Simulation summary

Within r2SCAN+D3(BJ), bismuth incorporated on the titanium sublattice (BiTi) in a sheet of ZrTiP2Cl2 (sublattice concentration 1/6) (remark: doubtful: it includes the strain energy of another functional's geometry) is found to have a ΔE$_{sub}$ of 2.97 eV.